1. Mo₂P₃As (Cm), V_As[0], 36-atom cell, from the pure elements: HSE (remark: doubtful: it includes the strain energy of another functional's geometry) energy of formation 3.39 eV
2. NbMo3As6 (Cm), neutral Mo vacancy (next to 6 As, 3 Mo and 2 Nb), 30-atom cell, from the pure elements: GGA-PBEsol energy of formation 2.46 eV
3. ScIn₃GaN₅ (R3m), V_N[0] (next to 1 Ga and 3 In), 30-atom cell, from the pure elements: HSE (remark: doubtful: it includes the strain energy of another functional's geometry) energy of formation 2.00 eV
4. Sn₂BiSbSe₅ (Cm), Sn_Sb[0], 36-atom cell, from the pure elements: r²SCAN energy of formation -0.49 eV
5. AgTl₂AsSe₄ (P1), As_Tl[0] (next to 1 Ag, 1 As, 6 Se and 2 Tl), 32-atom cell, from the pure elements: r²SCAN (remark: doubtful: it includes the strain energy of another functional's geometry) energy of formation 1.41 eV
6. Nb₂CrMn (P4/mmm), V_Nb[0], 32-atom cell, from the pure elements: MACE-MPA-0 (machine-learned potential) energy of formation 3.48 eV
7. Ti₂AlO (P6₃/mmc), V_Ti[0], 32-atom cell, from the pure elements: GGA-PBEsol energy of formation 1.95 eV
8. YMn₂Ge₂ (I4/mmm), V_Y[0], 25-atom cell, from the pure elements: r²SCAN energy of formation 4.08 eV
9. Hf2TiMo3N6 (P1), neutral Ti-on-Mo antisite (site 2 of 3), 36-atom cell, from the pure elements: r²SCAN energy of formation -2.25 eV
10. Mg₃Rh₂PdIn₃ (P6̄2m), Pd_In[0], 27-atom cell, from the pure elements: SevenNet-0 (machine-learned potential) energy of formation -0.19 eV
11. FrCu₃S₂ (P3̄m1), Sᵢ[0], 36-atom cell, from the pure elements: r²SCAN energy of formation 0.66 eV
12. Mo₂CoNi (P4/mmm), Co_Mo[0], 32-atom cell, from the pure elements: GAM (remark: doubtful: it includes the strain energy of another functional's geometry) energy of formation 0.23 eV
13. plumbous oxide (I4/m), Pbᵢ[0], 24-atom cell, Pb-rich: LDA (remark: doubtful: it includes the strain energy of another functional's geometry) energy of formation 1.05 eV
14. Ca₃ZnAl₃Ge₂ (P6̄2m), Zn_Ge[0], 27-atom cell, from the pure elements: r²SCAN energy of formation 1.04 eV
15. Mg2Cd4SeTe5 (Pmm2), neutral Te vacancy (site 2 of 5), 24-atom cell, from the pure elements: GGA-PBEsol energy of formation 2.73 eV
16. Mg₃Pd₄Al₂ (P3̄m1), Al_Pd[0] (8-fold site), 36-atom cell, from the pure elements: HSE (remark: doubtful: it includes the strain energy of another functional's geometry) energy of formation 1.69 eV
17. CaPt₃P (C2/m), V_Pt[0] (9-fold site), 30-atom cell, from the pure elements: r²SCAN energy of formation 0.90 eV
18. HfTi₃N (Pmn2₁), V_N[0], 30-atom cell, from the pure elements: GGA-PBEsol energy of formation 4.47 eV
19. Na5GaGe2 (P21/m), neutral Ga-on-Na antisite (12-fold site), 32-atom cell, from the pure elements: HSE (remark: doubtful: it includes the strain energy of another functional's geometry) energy of formation 0.90 eV
20. TaW₃Mo₄ (Pmmm), V_W[0] (site 1 of 2), 32-atom cell, from the pure elements: PET-OMAD-S (machine-learned potential) energy of formation 3.51 eV
21. W₂Se₃Te (P6̄m2), V_W[0] (site 3 of 3), 36-atom cell, from the pure elements: rVV10 (remark: doubtful) energy of formation 4.06 eV
22. α-Sr₂CuB₂O₆, Cu_Sr[0], 44-atom cell, from the pure elements: mBEEF (remark: doubtful: it includes the strain energy of another functional's geometry) energy of formation 6.74 eV
23. Ca₃Cu₇Ga₂ (C2/m), Cu_Ga[0], 36-atom cell, from the pure elements: r2SCAN+rVV10 energy of formation 0.58 eV
24. LaMn₂Al₂C (P4/mmm), V_La[0], 24-atom cell, from the pure elements: r²SCAN (remark: doubtful: the cell may not be fully relaxed) energy of formation 2.66 eV